Simulation summary

Compound	Space group	Case	Theory	Remark	Result
3C-silicon carbide	F-43m	point defect Na_i	r2SCAN with HSE06 band edges	a lower state may be missing	highest stable charge 1 e; lowest stable charge 0.00 e
Rh(111) with 4.0×10¹⁴ Br/cm² on its terrace	-	etch step *RhBr + *Br → RhBr2(g) (the Rh is an adatom, and takes Br from the terrace), 0.99 nm^2 surface supercell	rev-vdW-DF2//r2SCAN+rVV10	not checked against measurements; another form of the site takes a further ligand with no barrier; its electronic state is in doubt; r2SCAN+rVV10's magnetism here may be an artefact	reaction energy (to the adsorbed products, before desorption) -0.35 eV; reaction energy (to the adsorbed product in its lowest form found) -0.44 eV
ordered Hf0.5Zr0.5O2	Pc	nearest-neighbor V_Zr–V_O pair, ordered alloy, ground-state structure in each charge state	HSEsol	the supercell may bias an open shell's anisotropy; not checked against measurements	slope of the formation energy with tensile biaxial strain in the (001) plane (charge -3, Fermi level at the valence band top) -45 meV/%; slope of the formation energy with tensile strain under uniaxial stress along [100] (charge -3, Fermi level at the valence band top) 47 meV/%
gas-phase oxidative addition Rh(C2H4)2(acac) + NH3 → RhH(C2H4)2(acac)(NH2)	-	acac: acetylacetonate	PBE0-D3(BJ)//ωB97X-D3(BJ)	the same calculation in ωB97M-V missed its lab check on transition metals' reaction enthalpies	reaction enthalpy at 298 K 115.5 kJ/mol
the gas-phase dissociative electron attachment e⁻ + TaCl4(NEtMe) → TaCl3(NEtMe) + Cl⁻	-	-	ωB97M-V//ωB97X-D3(BJ)	not checked against measurements	thermochemical threshold energy at 0 K 0.12 eV
reaction RuO(dmbd)* → Ru(dmbd)* + O* on Ru(10-11)	-	dmbd: 2,3-dimethylbutadiene	harmonic transition-state theory on rev-vdW-DF2	this method missed its lab check on barriers; the barrier may be far too high, as the path may not begin at the reactant's lowest pose	log10 of the forward rate constant in s⁻¹ (200 °C) 9.0; log10 of the forward rate constant in s⁻¹ (300 °C) 9.9; log10 of the forward rate constant in s⁻¹ (400 °C) 10.5; log10 of the backward rate constant in s⁻¹ (300 °C, per site at unit coverages) 7.9
α-cristobalite SiO2(101) surface with 4.9 single silanol groups per nm²	-	surface O atom (bonded to Si, and to Zr of the adsorbate; 0.1 Å above the adsorbate-free surface's top heavy atom) beside reacted Zr(NEt2)4 (turned into C16H42N4Zr (with H2 from the slab, on O)), coverage = 0.61/nm2	r2SCAN ΔSCF on r2SCAN+rVV10 geometries	its lab check passed, but had no case like this; other products may be lower	core-level O 1s binding energy (from the vacuum level of the adsorbate-free surface, calibrated to one measured line) 536.23 eV; core-level O 1s binding-energy shift (relative to the substrate's own line) -1.74 eV; initial-state part of the O 1s shift (relative to the substrate's own line) -0.87 eV; final-state (screening) part of the O 1s shift (relative to the substrate's own line) -0.87 eV
amorphous oxide with a metal composition of In:Ga:Zn = 4:1:1	-	O atom (bonded to 1 In and 2 Ga; 3.94 Å from the defect) at an O vacancy (charge +2; the missing O was bonded to 2 In and 2 Zn; nearest metals In at 2.0 Å, Zn at 2.4 Å, In at 2.7 Å, Zn at 2.8 Å and In at 3.4 Å)	LAK on r2SCAN geometries	such values missed their lab check; a learned potential made the glass; includes a lasting rearrangement of the glass	quadrupole coupling C_Q of ¹⁷O 4.47 MHz
InGaZnO4 in the amorphous state	-	Zn atom (with a share of the trapped electrons; neighbours O at 1.99, 1.99 and 2.17 Å; nearest metal Ga at 2.43 Å; 4.09 Å from the defect) at interstitial H (charge -1; as a hydroxyl; nearest metals In at 2.5 Å, Ga at 2.6 Å, Ga at 2.7 Å, In at 2.8 Å and Ga at 2.9 Å)	r2SCAN	not checked against measurements; a learned potential made the glass; metals trap two of the electrons, and in HSE06 such forms are almost never as stable as charge +1; without the cell's charged background, about 0.2 eV higher per unit of positive charge; with the core hole its sign may differ	initial-state Zn 1s binding-energy shift (relative to its element's mean in the defect-free film) 0.60 eV; initial-state Zn 1s binding-energy shift (relative to the same atom without the defect) 0.26 eV
gas-phase dissociative electron attachment e⁻ + CH2=CF → CF⁻ + CH2	-	parent molecule: 1-fluorovinyl radical	CCSD(T)//ωB97X-D3(BJ)	not checked against measurements	thermochemical threshold energy at 0 K 4.87 eV
clean Si(100)-p(2×2) asymmetric-dimer surface after addition of 10.2 Cl/nm²	-	one impact of a neutral 25 eV Ar atom, incident along the normal, aimed at a point 0.1 Å from the highest atom, which is Cl, on a line that passes 0.10 Å from Cl 1.0 Å above the top and 1.68 Å from Si at the top, slab at 0 K	r2SCAN molecular dynamics	one trajectory, not a mean	greatest depth of the Ar (below the host's highest atom, negative above it) -2.11 Å; closest approach of the projectile to any Cl atom 1.64 Å; closest approach of the projectile to any Si atom 2.85 Å; greatest recoil energy of any of the slab's Si atoms 4.71 eV; greatest recoil energy of any of the slab's Cl atoms 21.06 eV
one Mn atom on free-standing monolayer 1H-WS2 with a vacancy of one W and three of its S neighbours (cut from the upper face)	-	where it lands from below	r2SCAN+rVV10	this method missed its lab check	height above the sheet's mid-plane -0.26 Å
Ir(NO3)(H2O)5²⁺ (aq)	-	octahedral, singlet, ligand bound by 1 O; ligand, in any protonation state: nitrate	ωB97M-V/SMD//B3LYP-D4 with no outer waters	-	HOMO energy -10.445 eV; LUMO energy (may be a diffuse state) 0.282 eV; continuum solvation energy -1081.4 kJ/mol; dipole moment (about the center of mass) 21.46 D
F on O's site in amorphous In-Ga-Zn oxide (In:Ga:Zn = 5:1:6)	-	at an O site originally bonded to In at 2.14 Å, In at 2.20 Å, In at 2.21 Å	HISS	a learned potential made the glass; not checked against measurements; one site in one model; includes a lasting rearrangement of the glass	transition level below conduction band (+1/-1) -0.56 eV
an isolated pair of neutral Sc and Zn atoms	-	lowest electronic state found, head-on collision, by centre-of-mass energy	scalar-relativistic LDA	not checked against measurements	distance of closest approach (at 1000 eV) 0.518 Å; distance of closest approach (at 3000 eV) 0.3531 Å
loss of Cl⁻ from Al(CF3)Cl2 on gas-phase electron attachment to leave neutral Al(CF3)Cl	-	-	r2SCAN-D4//ωB97X-D3(BJ)	not checked against measurements	thermochemical threshold energy at 0 K 1.34 eV